Computed values

W<sub>3</sub>Se<sub>2</sub>S<sub>4</sub> (space group P-6m2) | r2SCAN+rVV10 | mean Bader atomic volume of tungsten 13.2 Å^3 | mean Bader atomic volume of selenium 22.9 Å^3 | mean Bader atomic volume of sulfur 22.6 Å^3
Y<sub>2</sub>P (space group Pnma) | r²SCAN | mean Bader atomic volume of yttrium 22.1 Å^3 | mean Bader atomic volume of phosphorus 29.8 Å^3